formula  case  method  result
third intermediate in the aqueous cleavage of the Si-O bond of Si(NH2)(OH)2-OSiH3 (a cluster model of silicon oxynitride) by water (helped by H3PO4)  3 further explicit waters, etchant at 1 mol/L, associative path; at this point: adduct  B3LYP-D4/C-PCM  Si-O bond distance (bond to the leaving group) 1.872 Å
third transition state in the aqueous cleavage of the Si-O bond of SiF3-OAs(OH)2 (a cluster model of arsenic-doped oxide) by HF2⁻  3 further explicit waters, etchant at 1 mol/L, associative path; at this point: Si-O breaks  B3LYP-D4/C-PCM  Si-O bond distance (bond to the leaving group) 1.703 Å; imaginary-mode frequency ν_i (magnitude) 91 cm⁻¹
second transition state in the aqueous cleavage of the Si-O bond of Si(OH)3-OTi(OH)3 (a cluster model of a silicate of Ti) by acid hydrolysis with H3O⁺  3 further explicit waters, etchant at 1 mol/L, associative path; at this point: H transfer  B3LYP-D4/C-PCM  Si-O bond distance (bond to the leaving group) 1.774 Å; imaginary-mode frequency ν_i (magnitude) 307 cm⁻¹
first activated complex in the rupture of the Si-O bond of the SiO2 model cluster Si(OSiH3)(OH)2-OH by the combined action of HF and H3O⁺ in aqueous medium  3 further explicit waters, etchant at 1 mol/L, its parts already together, associative path; at this point: Si-F forms and 3 H transfers  B3LYP-D4/C-PCM  Si-O bond distance (bond to the leaving group) 1.702 Å; imaginary-mode frequency ν_i (magnitude) 184 cm⁻¹; incipient Si–F bond length 2.209 Å; forming bond–leaving group bond angle 174 degrees
the second transition state in the aqueous cleavage of the Si-O bond of Si(OH)2F-OSi(OH)3 (a cluster model of SiO2) by H2F3⁻  3 further explicit waters, etchant at 1 mol/L, associative path; at this point: H transfer  B3LYP-D4/C-PCM  Si-O bond distance (bond to the leaving group) 1.884 Å; imaginary-mode frequency ν_i (magnitude) 436 cm⁻¹
the third transition state in the aqueous cleavage of the Si-O bond of Si(NHSiH3)(OSiH3)(OH)-OSiH3 (a cluster model of silicon oxynitride) by acid hydrolysis with H3O⁺  3 further explicit waters, etchant at 1 mol/L, associative path; at this point: H transfer  B3LYP-D4/C-PCM  Si-O bond distance (bond to the leaving group) 1.834 Å; imaginary-mode frequency ν_i (magnitude) 582 cm⁻¹
second transition state in the aqueous cleavage of the Si-O bond of SiH(OH)2-OSiH3 (a cluster model of hydrogen silsesquioxane) by OH⁻  3 further explicit waters, etchant at 1 mol/L, associative path; at this point: Si-O breaks  B3LYP-D4/C-PCM  Si-O bond distance (bond to the leaving group) 2.274 Å; imaginary-mode frequency ν_i (magnitude) 155 cm⁻¹
first TS on the Si–O cleavage pathway for F⁻ attack on the SiO2 model cluster Si(OH)3-OSiH3 in aqueous solution  4 further explicit waters, etchant at 1 mol/L, associative path; at this point: Si-F forms  B3LYP-D4/C-PCM  Si-O bond distance (bond to the leaving group) 1.666 Å; imaginary-mode frequency ν_i (magnitude) 163 cm⁻¹; incipient Si–F bond length 2.193 Å; forming bond–leaving group bond angle 177 degrees